First-principles data

## ordered Hf₀.₅Zr₀.₅O₂ (Pc), hydrogen–tungsten complex (Hᵢ–W_{Hf}), total spin moment of 2 μB in the +1 charge state and 1 μB in the 0 charge state, with a metastable structure in the +1 charge state
r²SCAN results
remark: this method missed its lab check
transition level ε(+/0) measured from the VBM: 2.75 eV
donor ionization energy (+/0): 1.71 eV